Calculated properties

formula, symmetry, system, method, remark, result, lab value
InSn₄Te₅, #166, -, r²SCAN, -, formation energy -0.28 eV per atom, -
In₈Mg, #139, -, r²SCAN, -, calculated bandgap energy 0.00 eV, -
AgPt₅Si, #123, -, r²SCAN, -, magnetic moment per atom 0.00 μ_B/atom, -
AsSSi, #2, -, vdW-DF3-opt2, -, volumetric mass density 3.28 g/cm^3; ΔE vs. competing phases 57 meV per atom, -
Th8C7, Fm-3m, -, r²SCAN, -, volumetric mass density 10.53 g/cm^3; atomization energy per atom 7.11 eV per atom; Fermi-level density of states 0.675 per eV per atom, -
Bi₃O₆Y, #148, -, r²SCAN, -, magnetic moment per atom 0.00 μ_B/atom, -
BiCu3S4, Pmn21, -, HSE, -, calculated bandgap energy 0.00 eV, -
AsRuTe, #14, -, QSGW, -, "minimum vertical gap Eg,dir in qsGW 1.61 eV", -
AsCa₂P₃Si₂, #5, -, HSE, -, calculated lowest direct bandgap 2.23 eV, -
MnFe, Pmma, (012) surface, r²SCAN, perhaps lowered by a distortion, E_surf 1.75 J/m2, -
FeLi₃O₅Si, #33, -, r2SCAN+U, -, magnetic moment per atom 0.00 μ_B/atom, -
BaO₃Tc, #221, (210) surface plane, r²SCAN, -, E_surf 1.55 J/m2, -
B₂CrO₆Sc, #148, -, HSE, the magnetic order is undecided, largest atomic magnetic moment 2.50 Bohr magnetons; volume magnetization μ0M 0.38 T; ferromagnetic stabilization energy relative to the lowest competing magnetic order 0.0 meV per magnetic atom, -
NaO₆Pr₂Ru, #14, -, HSE, 4f levels left out, calculated bandgap energy 2.75 eV, -
BaW2O6, C2/m, -, r²SCAN, -, magnetic moment per atom 0.00 μ_B/atom, -
K₈Sb₂Se, #156, -, HSE, -, calculated lowest direct bandgap 0.90 eV, -
S₆Sn₅, #12, -, "r2SCAN, harmonic", -, "minimum optical phonon frequency at q = 0 (r2SCAN, imaginary given as negative) -42 1/cm; frequency of the top phonon branch at Γ at the r2SCAN level, ignoring LO-TO splitting 271 1/cm; ω_min at cell-doubling q-points (r2SCAN, negative if imaginary) -43 1/cm; frequency of the leading phonon instability in r²SCAN (negative, 0 if no mode is unstable) -43 1/cm; highest phonon frequency calculated with r2SCAN 288 1/cm", -
BiNi₅Sc₁₂, #71, -, r²SCAN, -, formation energy -0.40 eV per atom, -
chalcopyrite N₂SiZn, -, -, r²SCAN, -, magnetic moment per atom 0.00 μ_B/atom, -
As₃Li₅Ti, #14, -, HSE, -, calculated bandgap energy 1.45 eV, -
InMg₂N₄P, #31, -, the RPA on formation and cohesion (on r2SCAN's orbitals), from fcc In, E_f (RPA) -0.79 eV per atom, -
Na₂O₉Te₄, #2, -, HSE, -, calculated lowest direct bandgap 4.38 eV, -
Cu₂HgSeSiTe₃, #8, -, r²SCAN, -, volumetric mass density 6.39 g/cm^3; ΔE vs. competing phases 26 meV per atom; atomization energy per atom 2.97 eV per atom, -
Ni₅Pt₂, #123, -, r²SCAN, -, magnetic moment per atom 0.70 μ_B/atom, -
GeHf₃O₈, #121, -, evGW0, -, calculated bandgap energy 7.17 eV, -
Ti3SnO, Cmcm, -, r²SCAN, -, volume 14.8 Å³/atom, -
ordered ZnTe₀.₈S₀.₂, #156, -, "HSE06, with r2SCAN's spin-orbit correction", -, calculated energy gap of the cell's light-absorbing material 1.02 eV, -
In₅O₁₄Sc₃Ta, #150, -, r²SCAN, -, formation energy -2.39 eV per atom, -
SrTeO3, P21/m, (001) surface, r²SCAN, -, ionization potential 5.12 eV, -
Gd2CuO4, I4/mmm, -, r²SCAN, -, volumetric mass density 8.22 g/cm^3; ΔE vs. competing phases 3 meV per atom; atomization energy per atom 6.20 eV per atom, -
Ba₂SiTe₄, #11, -, r2SCAN+rVV10, -, volumetric mass density 5.20 g/cm^3; ΔE vs. competing phases 3 meV per atom; atomization energy per atom 4.04 eV per atom, density 5.22 g/cm³ (monoclinic)
As₂SSe₂, #12, -, rev-vdW-DF2, -, interchain Eb 386 meV/Å; formation energy of a single chain from the most stable bulk polymorph 386 meV/Å, -